DFT results

When gaseous Mo(OMe)3 (name: trimethoxomolybdenum) is calculated with B2GP-PLYP-D3(BJ)//ωB97X-D3(BJ) (remark: not checked against measurements), the vertical ionisation energy (VIE) is 7.49 eV, the EA_adiab is 0.39 eV and the anion VDE is 0.47 eV.

We ran B2GP-PLYP-D3(BJ)//ωB97X-D3(BJ) on gaseous W(PF3) (name: (trifluorophosphine)tungsten) (remark: not checked against measurements; includes a large, rough spin-orbit shift; a ground state's spin is unsure) and found that its vertical ionisation energy (VIE) is 7.34 eV and its adiabatic ionization potential is 6.85 eV.

When gaseous Mo(O)HCl (name: chlorohydridooxomolybdenum) is calculated with ωB97M-V//ωB97X-D3(BJ) (remark: not checked against measurements), the vertical ionisation energy (VIE) is 9.71 eV, the adiabatic ionization energy (rearranged cation) is 8.47 eV, the electron affinity at the fixed neutral geometry is 1.70 eV, the EA_adiab is 1.79 eV and the anion VDE is 1.85 eV.

When gaseous RhCp(NCMe) (name: (acetonitrile)(cyclopentadienyl)rhodium) is calculated with PBE0-D3(BJ)//ωB97X-D3(BJ) (remark: not checked against measurements), the vertical ionisation energy (VIE) is 5.86 eV, the adiabatic ionization potential is 5.58 eV, the EA_adiab is 0.47 eV and the anion VDE is 1.26 eV.

When gaseous YF2 (name: yttrium difluoride) is calculated with CCSD(T)//ωB97X-D3(BJ) (remark: not checked against measurements), the vertical ionisation energy (VIE) is 6.58 eV, the electron affinity at the fixed neutral geometry is 1.31 eV, the EA_adiab is 1.35 eV and the anion VDE is 1.40 eV.

When gaseous CH3CF3 (name: 1,1,1-trifluoroethane) is calculated with r²SCAN-D4//ωB97X-D3(BJ) (remark: this method's mean absolute error is over its lab check's limit), the vertical ionisation energy (VIE) is 13.12 eV.

When gaseous Si(NSi2H6) (name: (disilylamido)silicon) is calculated with B2GP-PLYP-D3(BJ)//ωB97X-D3(BJ) (remark: not checked against measurements), the vertical ionisation energy (VIE) is 6.64 eV, the adiabatic ionization potential is 6.25 eV, the electron affinity at the fixed neutral geometry is 0.49 eV, the EA_adiab is 0.81 eV and the anion VDE is 1.08 eV.

We ran ωB97M-V//ωB97X-D3(BJ) on gaseous PhCF3 (name: trifluoromethylbenzene) and found that its vertical ionisation energy (VIE) is 9.77 eV and its adiabatic ionization potential is 9.52 eV.

We ran PBE0-D3(BJ)//ωB97X-D3(BJ) on gaseous AsEt3 (name: triethylarsine) and found that its vertical ionisation energy (VIE) is 8.18 eV and its adiabatic ionization potential is 7.51 eV.

When gaseous Cr(acac)3 (name: tris(acetylacetonato)chromium) is calculated with ωB97M-V//ωB97X-D3(BJ) (remark: not checked against measurements; spin-contaminated), the vertical ionisation energy (VIE) is 7.92 eV and the electron affinity at the fixed neutral geometry is 0.02 eV.

We ran B2GP-PLYP-D3(BJ)//ωB97X-D3(BJ) on gaseous n-C4F9 (name: nonafluorobutyl radical) (remark: not checked against measurements) and found that its vertical ionisation energy (VIE) is 10.31 eV, its electron affinity at the fixed neutral geometry is 1.01 eV and its anion VDE is 3.04 eV.

We ran B2GP-PLYP-D3(BJ)//ωB97X-D3(BJ) on gaseous SiH3(NSi2H6) (name: trisilylamine (TSA)) (remark: not checked against measurements) and found that its vertical ionisation energy (VIE) is 9.75 eV and its adiabatic ionization potential is 9.14 eV.

When gaseous SnFBr3 (name: tribromofluorotin) is calculated with r²SCAN-D4//ωB97X-D3(BJ) (remark: not checked against measurements), the vertical ionisation energy (VIE) is 10.54 eV, the adiabatic ionization potential is 10.43 eV, the electron affinity at the fixed neutral geometry is 1.59 eV, the EA_adiab is 2.77 eV and the anion VDE is 3.49 eV.

When gaseous InH3(NCMe) (name: (acetonitrile)trihydridoindium) is calculated with CCSD(T)//ωB97X-D3(BJ) (remark: not checked against measurements), the vertical ionisation energy (VIE) is 9.43 eV, the ionization energy (adiabatic, cation in loosely held pieces) is 8.44 eV, the adiabatic EA (anion relaxes to weakly associated fragments) is 0.46 eV and the vertical electron detachment energy of the weakly bound anionic fragment complex is 1.60 eV.

When gaseous AsH2(NHtBu) (name: (tert-butylamino)arsine) is calculated with B2GP-PLYP-D3(BJ)//ωB97X-D3(BJ) (remark: not checked against measurements), the vertical ionisation energy (VIE) is 8.72 eV.

We ran PBE0-D3(BJ)//ωB97X-D3(BJ) on gaseous TaCl5(thf) (name: pentachloro(tetrahydrofuran)tantalum) (remark: not checked against measurements) and found that its vertical ionisation energy (VIE) is 9.95 eV, its adiabatic ionization potential is 9.30 eV, its electron affinity at the fixed neutral geometry is 1.85 eV, its EA_adiab is 2.12 eV and its anion VDE is 2.38 eV.

When gaseous TeEt2 (name: diethyltellurium) is calculated with ωB97M-V//ωB97X-D3(BJ) (remark: not checked against measurements), the vertical ionisation energy (VIE) is 7.64 eV and the adiabatic ionization potential is 7.60 eV.

When gaseous MoOBr (name: bromooxomolybdenum) is calculated with B2GP-PLYP-D3(BJ)//ωB97X-D3(BJ) (remark: not checked against measurements), the vertical ionisation energy (VIE) is 8.23 eV, the adiabatic ionization potential is 8.08 eV and the electron affinity at the fixed neutral geometry is 1.43 eV.

When gaseous VO2Br (name: bromodioxovanadium) is calculated with B2GP-PLYP-D3(BJ)//ωB97X-D3(BJ) (remark: not checked against measurements), the vertical ionisation energy (VIE) is 11.02 eV, the electron affinity at the fixed neutral geometry is 1.97 eV and the EA_adiab is 2.43 eV.

When gaseous Sn(SMe)4 (name: tetrakis(methanethiolato)tin) is calculated with r²SCAN-D4//ωB97X-D3(BJ) (remark: not checked against measurements), the vertical ionisation energy (VIE) is 8.06 eV, the adiabatic ionization potential is 7.86 eV, the EA_adiab is 1.30 eV and the anion VDE is 2.24 eV.

We ran r²SCAN-D4//ωB97X-D3(BJ) on gaseous Y(EtCp)3 (name: tris(ethylcyclopentadienyl)yttrium) (remark: not checked against measurements) and found that its vertical ionisation energy (VIE) is 6.51 eV and its adiabatic ionization potential is 6.44 eV.

We ran ωB97M-V//ωB97X-D3(BJ) on gaseous CH2BrI (name: bromoiodomethane) and found that its vertical ionisation energy (VIE) is 9.57 eV.

We ran B2GP-PLYP-D3(BJ)//ωB97X-D3(BJ) on gaseous Hf(NCO)2 (name: bis(isocyanato)hafnium) (remark: not checked against measurements) and found that its vertical ionisation energy (VIE) is 7.59 eV, its adiabatic ionization potential is 7.06 eV, its electron affinity at the fixed neutral geometry is 1.09 eV, its EA_adiab is 1.29 eV and its anion VDE is 1.63 eV.

When gaseous Ta(SiCl3)Cl4 (name: tetrachloro(trichlorosilyl)tantalum) is calculated with ωB97M-V//ωB97X-D3(BJ) (remark: not checked against measurements), the vertical ionisation energy (VIE) is 9.66 eV, the adiabatic ionization energy (rearranged cation) is 8.13 eV, the electron affinity at the fixed neutral geometry is 2.41 eV, the electron affinity (adiabatic, anion rearranged) is 3.07 eV and the vertical detachment energy of the rearranged negative ion is 3.62 eV.